Simulation summary

* orthorhombic Al2 Mg4 Y1 (Cmmm): r²SCAN volume 22.5 Å³ per atom
* monoclinic Pd8 Sn2 Zr1 (C2/m): r²SCAN volume 16.4 Å³ per atom